Q: What does DFT-r2SCAN give for Mo2V5Nb in I4/mmm?
A: The net moment is 0.28 μB per atom.